Calculated properties

We ran HSE06 on the (10-11) surface plane of rhombohedral cobalt antimonide Co2Sb3 (space group R-3c) (film 10.5 angstroms in thickness) and found that its work function Φ is 4.66 eV.
When the (110) surface plane of orthorhombic PbSn2S2Se (space group Cmc2_1) (film 17.0 angstroms in thickness) is calculated with HISS (remark: doubtful: the cells may differ in a second way, such as a distortion that only some of them made, so their differences needn't come from the stated change), the ionization energy is 5.09 eV.